According to PBE0-D3(BJ)/SMD//B3LYP-D4, aqueous-phase B–O bond scission by H2O, assisted by H3PO4, in the BF2–OSi(OH)3 cluster model of borosilicate glass (explicit solvation by 3 further H2O, 1 mol dm⁻³ etchant, by an associative mechanism) (remark: this method missed its lab check) has a Gibbs free energy of association of the separated reactants into the reactant complex at 25 °C of 7.0 kJ mol⁻¹, a relative Gibbs energy of intermediate 1 (adduct, 25 °C, separated reactants = 0) of -26.7 kJ mol⁻¹, a ΔG(separated reactants → adduct Int2) at 25 °C of -11.6 kJ mol⁻¹, a Gibbs free energy of TS3 (B-O bond cleavage) relative to the separated reactants at 25 °C of 13.0 kJ mol⁻¹ and a Gibbs free energy change from the separated reactants to the product complex at 25 °C of -27.0 kJ mol⁻¹.